DFT results

r2SCAN run on Hf2GaSi2 (Immm) finished: formation energy = -0.60 eV per atom
PBEsol run on Ti3PO2 (P-3m1) finished: formation energy = -1.94 eV per atom